Ba₈AuN₄ (R-3m, No. 166)
functional: r²SCAN+rVV10
ρ: 5.26 g/cm3
E_compound − E_competing phases: 18 meV per atom
cohesive energy of the solid: 3.80 eV/atom
density of states at the Fermi level: 0.35 per eV per atom

Ba₃NiO₄ (Pbam, No. 55)
functional: r2SCAN meta-GGA
ρ: 6.12 g/cm3
E_compound − E_competing phases: 183 meV per atom
cohesive energy of the solid: 4.98 eV/atom

Ti₆O₂N (P-31m, No. 162)
functional: r2SCAN meta-GGA
ρ: 5.08 g/cm3
E_compound − E_competing phases: 23 meV per atom
cohesive energy of the solid: 6.06 eV/atom
density of states at the Fermi level: 0.67 per eV per atom

NdGeF (Cmcm, No. 63)
functional: r2SCAN meta-GGA
ρ: 6.98 g/cm3
E_compound − E_competing phases: 31 meV per atom
density of states at the Fermi level: 0.18 per eV per atom

CsAlF4 (P-62m)
functional: r²SCAN+rVV10
ρ: 4.18 g/cm3
E_compound − E_competing phases: -15 meV per atom
cohesive energy of the solid: 5.03 eV/atom

malayaite (CaSnSiO₅)
functional: r2SCAN meta-GGA
ρ: 4.52 g/cm3
E_compound − E_competing phases: -3 meV per atom
cohesive energy of the solid: 5.78 eV/atom
lab value: density = 4.3 g/cm³ (malayaite)

CuMgV₂O₇ (Cc, No. 9)
functional: r²SCAN+U
ρ: 3.40 g/cm3
E_compound − E_competing phases: 7 meV per atom

Ba₂Cu₆P₃ (P-62m, No. 189)
functional: r²SCAN+rVV10
ρ: 5.77 g/cm3
E_compound − E_competing phases: 42 meV per atom
cohesive energy of the solid: 4.14 eV/atom
density of states at the Fermi level: 0.14 per eV per atom